Calculated properties

compound, symmetry, system, theory, remark, result
IrVGe, F-43m, -, r2SCAN meta-GGA, -, formation enthalpy -0.56 eV per atom
Ti3BiCaNaO3F12, Cc, -, r2SCANh, without LO-TO splitting, highest optical phonon frequency at Γ 943 1/cm
BeTaB, C2/m, -, r2SCAN meta-GGA, -, "signed spin polarisation of the current (majority +, minority −) 0.00 %; smallest principal value of the plasma frequency tensor 3.08 eV; largest principal plasma frequency 3.15 eV; electron mean free path–resistivity product λρ_0 39.1 10⁻¹⁶ Ω m²; ρλ figure of merit along the optimum axis 38.1 10⁻¹⁶ Ω m²; resistivity–mean free path product along the least favorable axis 40.2 10⁻¹⁶ Ω m²"
Cd4Mg2LuNaTe8, P-3m1, -, r2SCAN+rVV10, -, bulk modulus 38 GPa
HgCu2GeTeS3, Cm, -, r2SCAN+rVV10, -, volume 21.6 Å³ per atom
Nb4SeS3, P-6m2, -, r2SCAN meta-GGA, -, magnetization M 0.00 μB per atom
Zn4SbAsI2, I-42m, "temperature: 900, bands: hse06, doping: 19", r2SCAN's bands fitted to HSE06's (with spin-orbit coupling), -, HSE06+SOC band gap of the bands used (negative for band overlap) 1.98 eV
BiNd2, I4/mmm, -, r2SCAN+rVV10, -, formation enthalpy -0.87 eV per atom